AsGeSbSr2 [P-1, no. 2], (100)-oriented surface, 13.5 Å slab / HSE06 / theoretical energy gap: 0.90 eV
CSi13 [Imm2, no. 44] / HSEsol / theoretical width of the largest electronic gap close to E_F: 0.385 eV / theoretical ε(lowest unoccupied) − ε(highest occupied): 0.385 eV
AsGa3In2P4 [Imm2, no. 44] / PET-OMAD-S (machine-learned potential) / E_form: -0.30 eV per atom
platinum(II) sulfide [P4_2/m, no. 84], Na substitutional on Pt (NaPt) (site 1 of 3), on 1 of 16 sublattice sites / vdW-DF2 (remark: doubtful: it includes the strain energy of another functional's geometry) / substitution energy E_sub: -0.61 eV
BeGeN2 [I-42d] / LDA / electron effective mass m*: 0.36 mₑ
RuSi3Sr [I4mm, no. 107], (100)-oriented surface, 4.2 Å slab / PET-OMAD-S (machine-learned potential) / surface energy γ: 1.07 J m-2
AlGaInP3 [Cc, no. 9], (010)-oriented surface, 5.9 Å slab / LDA / ionization potential (IP): 5.52 eV
AlGeO3 [P-31m, no. 162], (10-10)-oriented surface, 16.8 Å slab / MACE-MPA-0 (machine-learned potential) / surface energy γ: 1.01 J m-2
Cs2SeTe2 [Cmc2_1, no. 36] / LDA / theoretical energy gap: 0.40 eV
Hf2S3Se [Pm], sheet, 1 layer / LDA / ionization potential (IP): 6.21 eV
L21 AlPd2Ti, (110)-oriented surface, 15.3 Å slab / SevenNet-l3i5 (machine-learned potential) / surface energy γ: 1.30 J m-2
NiTa [P6_3/mmc, no. 194], Ag substitutional on Ni (AgNi), on 1 of 18 sublattice sites / PBEsol / substitution energy E_sub: 1.71 eV
AgAsSe4Tl2 [P1, no. 1], neutral As-on-Se antisite defect (AsSe) (site 3 of 4), periodic cell with 32 atoms / WC (remark: doubtful: the moment doesn't fit the electron count, so bands are partly filled on this k-mesh) / theoretical width of the largest electronic gap close to E_F: 0.555 eV / theoretical ε(lowest unoccupied) − ε(highest occupied): 0.000 eV
CdS7Zn6 [C2, no. 5], neutral vacant Zn site (VZn) (site 3 of 3), periodic cell with 28 atoms / DD-RSH-CAM (remark: doubtful: the moment doesn't fit the electron count, so bands are partly filled on this k-mesh) / theoretical width of the largest electronic gap close to E_F: 2.790 eV / theoretical ε(lowest unoccupied) − ε(highest occupied): 0.000 eV / net spin magnetic moment per cell: 1 Bohr magnetons / largest local spin magnetic moment μ_spin: 0.385 Bohr magnetons
Cs3KN8V4 [P-4m2, no. 115] / OFR2 / electron effective mass m*: 0.23 mₑ
Ba4SrCa2 [R-3m], Ta substituting for Ca, 12.5% Ta / OFR2 / N(E) within ~0.4 eV of E_F: 1.480 states/eV per atom
C2SnZr3 [P6_3/mmc, no. 194] / r2SCAN+SOC / N(E) within ~0.4 eV of E_F: 0.264 states/eV per atom
Ag2InY, (110) film, film thickness ~10 Å / HSE06 / theoretical energy gap: 0.00 eV
Ag4ScTi [P4/mmm, no. 123] / HISS / N(E) within ~0.4 eV of E_F: 0.284 states/eV per atom / DOS spin polarization near E_F: -3.62 % / largest local spin magnetic moment μ_spin: 1.052 Bohr magnetons
AgAuGe2La [I-4m2, no. 119], Ni substitutional on Au (NiAu), Ni doping level: 20% / r²SCAN / N(E) within ~0.4 eV of E_F: 0.301 states/eV per atom
Ba3ZrRu2O9 [P63/mmc], Sb substituting for Ru, 1 in 4 / r²SCAN / N(E) within ~0.4 eV of E_F: 0.412 states/eV per atom
HoKS2 [R-3m, no. 166], (11-20)-oriented surface, 4.0 Å slab / r²SCAN (remark: not the ground state) / CBM depth below vacuum: 3.62 eV
MoP4TaW2 [P-6m2, no. 187], S substitutional on P (SP) (next to 3 Ta and 3 W), on 1 of 16 sublattice sites / HSE06 / substitution energy E_sub: 0.69 eV
Ge3NbTa4Ti [R3, no. 146] / HSE06 / V/N: 17.9 Å³ per atom
AgAsS [Pnma, no. 62], (001)-oriented surface, 11.8 Å slab / PBEsol / E_vac − E_F: 4.70 eV
Ba4CuPdZn2 [P-6m2, no. 187] / PET-OMat-S (machine-learned potential) / E_form: -0.29 eV per atom
W2Mo5 [I4/mmm], (101) surface, 9.3 Å film / EAM (force field) / surface energy γ: 2.72 J m-2
WMo2O6 [P42/mnm], (001) surface, 8.1 Å film / r²SCAN / E_vac − E_F: 3.26 eV
Co2CuTi2 [P4/mbm, no. 127], (100)-oriented surface, 6.7 Å slab / PBEsol / surface energy γ: 2.43 J m-2
C4CoCsO4 [I-4, no. 82] / evGW@r2SCAN / theoretical width of the largest electronic gap close to E_F: 7.137 eV / theoretical ε(lowest unoccupied) − ε(highest occupied): 7.137 eV
cotunnite-type MnF2 [Pnma], (001) surface, 3.4 Å film / HSEsol (remark: not the ground state) / ionization potential (IP): 7.51 eV
ZrNiGe [P4/nmm] / LDA / N(E) within ~0.4 eV of E_F: 0.616 states/eV per atom